Computed values

[DFT (r2SCAN)] ordered PbSe₀.₂Te₀.₈ (space group I4/mmm, No. 139), Sb substituting for Pb (next to 1 Se and 5 Te), 10% Sb doping: cell parameter a = 4.556 Å, lattice constant c = 32.45 Å, ⟨d⟩ from the doped site to its 6 NNs = 3.168 Å, relative change in volume per atom = -0.547 %
[DFT (r2SCAN)] intermetallic MgAu (space group R-3m, No. 166): average DOS within approximately ±0.4 eV of the Fermi level = 0.266 states/eV per atom
[DFT (PBEsol)] titanium vanadium oxide (Ti₃VO₈) (space group Cm, No. 8): magnetic moment per atom = 0.08 μB per atom
[DFT (PBEsol)] MnHgSSe (space group P3m1), (11-20) surface, 6.2 Å film: electron affinity (EA) = 4.65 eV
[DFT (PBEsol)] mercury zinc bismuth bromide (HgZnBiBr) (space group P3m1, No. 156): average DOS within approximately ±0.2 eV of the Fermi level = 0.198 states/eV per atom
[DFT (PBE)] InSbNi₂O₆ (space group R3, No. 146), Zn substituting for Ni (site 1 of 2), 25% Zn doping (remark: not the ground state): calculated occupied-unoccupied gap = 0.149 eV
[HSEsol] zinc-blende AlAs(110) surface, t_film = 6.0 Å: calculated band-gap energy = 0.96 eV; vs lab value: bulk AlAs (zincblende, F-43m): band gap 2.15 eV (298 K)
[rSCAN] Zr2CN (space group P4/mmm) (remark: doubtful: it includes the strain energy of another functional's geometry): mixing enthalpy with respect to Fm-3m ZrN and Fm-3m ZrC = -54.17 meV/atom
[PBE+D3(BJ)] PdTa₂S₅Se (space group Cm, No. 8) (remark: doubtful: the k-mesh, or the interpolation on it, may be too coarse): average DOS within approximately ±0.2 eV of the Fermi level = 0.145 states/eV per atom
[MACE-MPA-0 (machine-learned potential)] Ge-I(001) surface, d_slab = 8.5 Å, hydrogen termination: surface formation energy with respect to the bulk and H₂ molecules = 0.555 J/m^2
[RPBE] rhombohedral GeTe(11-20) surface, t_film = 8.4 Å: ionization energy = 4.64 eV
[DFT (PBE)] PtCoO₂ delafossite(11-20) surface, t_film = 8.6 Å: average DOS within approximately ±0.2 eV of the Fermi level = 0.558 states/eV per atom